hafnium zirconate (HfZrO4) (Pc, #7), nearest-neighbor Ti_Hf–H_i pair, polar orthorhombic phase, Hf and Zr in alternate (001) planes, charge -3, spin 1, about C1 symmetry, nucleus: Zr with 7 O at 2.07 to 2.34 Å, 3.4 Å from the atom with the most spin
functional: HSE06
remark: hardly checked against measurements for such a metal; the isotropic part is numerically unsure by about 3 MHz; the isotropic part lacks core polarization
isotropic ⁹¹Zr hyperfine coupling a: 1.02 MHz

clean anatase-TiO2(101) slab, O atom (bonded to Ru; one of 2 alike) of intact adsorbed RuO4, surface coverage 0.86 nm⁻²
functional: HSE06 ΔSCF on r2SCAN+rVV10 geometries
remark: not checked against measurements; less sure, as electrons probably drifted into a level that the hole pulls down
core-level O 1s binding-energy shift (relative to O bonded to Ru in gaseous RuO4): -1.16 eV

dissociation of adsorbed SiH3Cl into SiH3* and Cl* on Si-terminated NiSi2(111) bearing 1.7 PF3 per nm², simulation cell of 1.15 nm² in the surface plane
functional: r2SCAN+rVV10//rev-vdW-DF2
remark: the same calculation in rev-vdW-DF2 missed its lab check on clean surfaces' barriers; an adsorbed state may be short-lived; only an estimate, as no saddle converged
reverse activation barrier from the separately adsorbed products: 1.62 eV

bare Au(111), ordered monolayer of the amine C4H11N (R-NH2 → RNH2*, R = butyl), 3.92 molecules per nm², 2 per cell
functional: rev-vdW-DF2
remark: this kind of calculation missed its lab check; without the herringbone reconstruction; not every molecule is bonded to the surface
monolayer thickness (from the uncoated surface's top atom to the molecules', not counting H): 5.4 Å

elemental tantalum (Ta) (Im-3m, #229), Ti randomly substituted for Ta, 25.0 defects per 100 lattice sites, static lattice, directionally averaged
functional: PBEsol + Kubo-Greenwood
remark: spin-orbit coupling, which is left out, would probably raise it
residual resistivity: 13.8 μΩ cm
residual resistivity per defect concentration: 0.55 μΩ cm per % of sites

isolated Zn adatom at the B-type step (triangular microfacet) on Rh(111)
functional: transition-state theory on r2SCAN+rVV10 with PBEsol's prefactor
remark: this method missed its lab check on barriers; the slab's magnetism may be an artefact
rate per path of descending the step by a hop (25 °C): 110000 s⁻¹
rate per path of descending the step by a hop (100 °C): 3.2e+06 s⁻¹
rate per path of descending the step by a hop (250 °C): 1.6e+08 s⁻¹
rate per path of descending the step by a hop (400 °C): 1.3e+09 s⁻¹

the transition state of the gas-phase reaction CoCp(CO)2 + Si(OCH3)(OSiH3)3 → Co(CH3O)(CO)2 + Si(OSiH3)3(cyclo[CHCHCHCHCH]), triplet path, step 2 of 2; second reactant: a molecular model of a methoxy group; surface modeled: silica
functional: ωB97X-D3(BJ)
magnitude of the imaginary frequency: 47 cm-1
total Hirshfeld charge on the first reactant's atoms: 0.31 e
net spin population on the first reactant's atoms: 1.89

HF2⁻-induced Ge–Ge cleavage of Ge(GeH3)(OH)2-GeH3 in water (cluster model for Ge), 3 additional explicit waters, etchant concentration 1 mol/L, associative mechanism, alternative to the lowest-energy path located
functional: ωB97M-V/C-PCM//B3LYP-D4
remark: this method missed its lab check; ωB97M-V's barriers for Ge and SiGe are far above those from measured etch rates
Gibbs energy barrier at 25 °C (largest rise from the reactants or any minimum reached first): 108.3 kJ/mol